Calculated properties

1. OH-terminated amorphous SiO2 (4.1 OH nm⁻²), reaction O-H* + HfCp(NMe2)3 → O-Hf(C5H5)(NMe2)2* + HNMe2 (HfCp(NMe2)3 = (cyclopentadienyl)tris(dimethylamido)hafnium) at a full inhibitor layer of butyltrihydroxysilane (bound by Si(nBu)(OH)3 + H* → SiC4H11O2* + H2O; 2.8 per nm²), less one molecule per cell,, 1.45 nm² supercell: ωB97M-V//r2SCAN+rVV10 (remark: not checked against measurements; one patch of a glass that a learned potential made; the slab has a lower form) transition-state energy (relative to the separated reactants) -1.38 eV, shift of the transition-state energy by the inhibitor (inhibited less uninhibited surface, each at its best site) 0.33 eV, reaction energy (from the separated reactants to the adsorbed products) -2.10 eV, reaction energy (from the separated reactants to the separated products) -1.16 eV
2. OH-terminated amorphous Al2O3 (7.2 OH nm⁻²), reaction OctPO3H2 → C8H18O3P* + H* (by O-H scission; OctPO3H2 = octylphosphonic acid), 2.22 nm² supercell: rev-vdW-DF2//r2SCAN+rVV10 (remark: r2SCAN+rVV10 missed its lab check on barriers; one patch of a glass that a learned potential made; other bonds change too; the slab has a lower form) transition-state energy (relative to the separated reactants) -1.97 eV
3. amorphous Si3N4, surface groups: 4.3 NH2/nm² + 4.3 NH/nm², reaction Mo(CO)6 → Mo(CO)5* + CO at a full inhibitor layer of butyltrihydroxysilane (bound by Si(nBu)(OH)3 + NH2* → SiC4H11O3* + NH3; 3.4 per nm²), 1.16 nm² supercell: rev-vdW-DF2//r2SCAN+rVV10 (remark: not checked against measurements; from a constrained structure, not a true saddle; its edge-sharing tetrahedra may be unusually reactive; one patch of a glass that a learned potential made; the slab has a lower form) transition-state energy (relative to the separated reactants) 4.07 eV, activation barrier (from the adsorbed state) 4.49 eV, shift of the transition-state energy by the inhibitor (inhibited less uninhibited surface, each at its best site) 3.41 eV
4. bare Ru(0001), reaction [C6H5N]H* + HfCpCl3 → [C6H5N]Hf(C5H5)Cl2* + HCl (HfCpCl3 = trichloro(cyclopentadienyl)hafnium) at a full inhibitor layer of aniline (bound by aniline → C6H6N* + ½ H2; 1.9 per nm²), 1.57 nm² cell: rev-vdW-DF2//r2SCAN+rVV10 (remark: not checked against measurements; a higher saddle may lie on the way; from a constrained structure, not a true saddle; the true top may be higher) transition-state energy (relative to the separated reactants) -0.44 eV, activation barrier (from the adsorbed state) 1.72 eV